DFT results

When a (100)-oriented Sn$_{2}$CaK$_{2}$S$_{4}$ surface (space group No. 12) (19.5 Å film) is calculated with r²SCAN+D3(BJ), the E$_{vac}$ − E$_{VBM}$ is 4.24 eV.
We ran DFT (r2SCAN) on the (100) surface of CsMgBi (space group P4/nmm) (12.5 Å film) and found that its E$_{vac}$ − E$_{VBM}$ is 3.19 eV.
We ran vdW-DF-cx on a sheet of MgSnAt4 (space group C2/m) (2 layers) and found that its E$_{vac}$ − E$_{VBM}$ is 5.27 eV.
We ran DFT-PBEsol on a (100)-oriented stannite-type InZn$_{2}$CuS$_{4}$ surface (8.1 Å film) and found that its E$_{vac}$ − E$_{VBM}$ is 5.03 eV.
When a (100)-oriented monoclinic HfO$_{2}$ surface (15.1 Å film) is calculated with DFT-PBEsol, the E$_{vac}$ − E$_{VBM}$ is 7.27 eV.
We ran DFT (LDA) on a free-standing 2D crystal of Sn$_{2}$CdO$_{2}$Br$_{2}$ (space group No. 12) (3 layers) and found that its E$_{vac}$ − E$_{VBM}$ is 5.98 eV.
We ran DFT (LDA) on a (11$\bar{2}$0)-oriented NiCsBr$_{3}$ surface (space group No. 194) (11.1 Å film) and found that its E$_{vac}$ − E$_{VBM}$ is 5.00 eV.
We ran DFT-PBEsol on a (100)-oriented TaNa$_{2}$CsS$_{4}$ surface (space group No. 121) (10.8 Å film) and found that its E$_{vac}$ − E$_{VBM}$ is 5.88 eV.